r²SCAN run on Ba2O13Zr6 (C2/m, monoclinic) finished: D(E) averaged from about 0.4 eV below to about 0.4 eV above E_F = 0.153 states/eV per atom
r2SCAN+SOC run on Mo3NbSe6Te2 (P3m1, trigonal) finished: D(E) averaged from about 0.4 eV below to about 0.4 eV above E_F = 0.251 states/eV per atom
r2SCAN+SOC run on 5H-AlCaSi finished: D(E) averaged from about 0.4 eV below to about 0.4 eV above E_F = 0.320 states/eV per atom
PBEsol run on AlMn2Ti (P4/mmm, tetragonal), Re dopant on a Mn site, 1/16 substitution finished: D(E) averaged from about 0.4 eV below to about 0.4 eV above E_F = 0.728 states/eV per atom, spin polarization near the Fermi level = -48.47 %, total spin moment per cell = 22.53 μB, maximum local spin moment = 1.864 μB
rev-vdW-DF2 run on SrCa3Pd4Cu2Ge6 (Cm) finished: D(E) averaged from about 0.4 eV below to about 0.4 eV above E_F = 0.547 states/eV per atom
PBEsol run on CoIrPt (I4mm, tetragonal) finished: D(E) averaged from about 0.4 eV below to about 0.4 eV above E_F = 1.244 states/eV per atom, maximum local spin moment = 1.578 μB
optB88-vdW run on Pt2Ni3GeSi3 (Amm2) finished: D(E) averaged from about 0.4 eV below to about 0.4 eV above E_F = 0.378 states/eV per atom
r²SCAN run on Ge2Mo2TiZr (Pmn21, orthorhombic) finished: D(E) averaged from about 0.4 eV below to about 0.4 eV above E_F = 0.482 states/eV per atom, mixing enthalpy with respect to Pnma ZrMoGe and Pnma TiMoGe = 12.45 meV per atom